Y3Au3Ag3InGa2 (Imm2)
functional: r²SCAN
remark: doubtful: the cell and its end members may not have kept one structure
ΔH_mix relative to YAuAgIn (F-43m) and YAuAgGa (F-43m): 2.576 meV atom⁻¹